Computed values

1. C (Fd-3m): r2SCAN energy above hull (E_hull) 113 meV atom⁻¹, crystal binding energy relative to isolated atoms 7.50 eV per atom, density 3.54 g/cm³; vs observed: cohesive energy = 170 kcal/mol (diamond, approximate), density = 3.51 g/cm³ (diamond, type IIa)
2. trigonal Sc2Pd3Al (P-3m1): r2SCAN imaginary dielectric function ε_2 (interband only) at 3 eV 6.1, imaginary dielectric function ε_2 (interband only) at 5 eV 11